| Crystal | Case | Theory | Remark | Ground-state O partial charge from intrinsic atomic orbitals [e] |
|---|---|---|---|---|
| Al2O3 film on the Al0.25Ga0.75N(0001) substrate | O atom (bonded to 2 Al at 1.69 to 1.74 Å with an angle of 130°; 3.0 Å from the defect's centre; 1.2 Å into the amorphous Al2O3 from the interface at the N face (000-1) of Al0.25Ga0.75N) at an O vacancy (charge +2; 3.9 Å into the amorphous Al2O3 from the interface at the N face (000-1) of Al0.25Ga0.75N) in a stack | hybrid DFT (HSE06) | one small model of the interface; the glass has partly ordered; includes a wider rearrangement of the stack; atoms move off their sites | -0.94 |